First-principles data

Formula & Symmetry & Method & Result \\
\hline
FrHgCu2S2 & C2/m & PBEsol & bulk modulus 22 GPa \\
Hg2CdSeTe2 & P3m1, trigonal & PBE0 & calculated band gap 0.7 eV \\